Calculated properties

Crystal & Space group & Method & Remark & net magnetization [μB/atom] \\
\hline
tetragonal HoOCl & P4/nmm & r2SCAN+rVV10 & 4f moments left out & 0.00 \\